According to r²SCAN+rVV10 with HSE06 band edges, substitutional Y on the As site (YAs) in monoclinic arsenic selenide [No. 14] (on the 4e site with 3 Se neighbours at a mean 2.42 Å, in the growth that favours it most, with chemical potentials relative to the elements of -5.14 eV for Y and 0 eV for As) (remark: not converged with the cell's size; not checked against measurements) has a formation energy in the +2 charge state with the Fermi level at the valence band maximum of 0.54 eV, a formation energy in the +1 charge state with the Fermi level at the valence band maximum of 1.06 eV, a formation energy in the 0 charge state with the Fermi level at the valence band maximum of 1.20 eV and a defect formation enthalpy with the Fermi energy at midgap of 1.20 eV.

According to r²SCAN with HSE06 band edges, interstitial Pd in wurtzite ZnO [P63mc] (in the growth that favours it most, with chemical potentials relative to the elements of 0 eV for Pd) (remark: a lower state may be missing; an unsure finite-size correction; not checked against measurements) has a formation energy in the +3 charge state with the Fermi level at the valence band maximum of 1.15 eV.

According to HSE06, substitutional As on the O site (AsO) in polar orthorhombic hafnia [No. 29] (on the 4a site with 3 Hf + 1 O neighbours at a mean 2.21 Å, with the pure elements as reservoirs) (remark: an unsure finite-size correction; not checked against measurements) has a formation energy in the +5 charge state with the Fermi level at the valence band maximum of -3.46 eV.

According to r²SCAN with HSE06 band edges, Ti at an interstitial site (Tiᵢ) in sinoite (disilicon dinitride oxide) (in the growth that favours it most, with chemical potentials relative to the elements of -1.62 eV for Ti) (remark: a lower state may be missing; not checked against measurements) has a formation energy in the +1 charge state with the Fermi level at the valence band maximum of 1.01 eV, a formation energy in the 0 charge state with the Fermi level at the valence band maximum of 5.77 eV and a formation energy in the -1 charge state with the Fermi level at the valence band maximum of 10.44 eV.